DFT results

gallium nitride (GaN), pair made of Ca replacing Ga and a F interstitial, charge -1, spin 1/2, about C1 symmetry, nucleus: Ga with 4 N at 1.93 to 1.95 Å, 4.5 Å from the atom with the most spin | PBEsol on HSE06 geometries (remark: the isotropic part lacks core polarization) | gallium-69 contact hyperfine constant 13.0 MHz | ⁶⁹Ga anisotropic hyperfine parameter b (A∥ = a + 2b) 6.59 MHz